Compound & Symmetry & Case & Theory & Result \\
\hline
BiSn5Mg6 & Immm, no. 71 & - & r²SCAN+D3(BJ) & heat of formation -0.10 eV atom⁻¹ \\
Al4In2P3Sb3 & P3m1, no. 156 & - & rSCAN & heat of formation -0.37 eV atom⁻¹ \\
HfTaFe4 & P-3m1 & neutral Fe vacancy (site 2 of 3), 36-atom cell & DFT-r2SCAN & maximum host-atom displacement 0.110 Å \\
Al2AgTi & I-4m2, no. 119 & neutral vacancy on the Ti sublattice, 36-atom supercell & r²SCAN+D3(BJ)-ATM & average DOS within approximately ±0.4 eV of the Fermi level 0.725 states/eV per atom \\